Calculated properties

According to HISS + one-dimensional multiphonon theory with HSE06 coupling, Cu on La's site in hexagonal La2O3 [P-3m1] (net spin 2 μB at charge +2 and 1 μB at charge +1) (remark: it has rearranged away from the named sites; the same atoms are lower as another defect; the host also self-traps holes; such values missed their lab check badly, and real capture can be far faster) has a direct NMP hole capture cross section, 300 K, charge state +1 of 7.9e-17 cm². At the RPBE ΔSCF on r2SCAN+rVV10 geometries level, a Cl atom (in AlCl2; bonded to Al) of the adsorbed product of the step AlCl3 → AlCl2* + Cl* on bare (110)-oriented tungsten surface (coverage 0.88 per nm²) (remark: not checked against measurements; the product may have lower forms) shows a BE(Cl 2p3/2) + Φ(adsorbate-free surface) − BE(Cl 2p3/2, Cl bonded to Al in AlCl<sub>3</sub> gas) of -3.19 eV.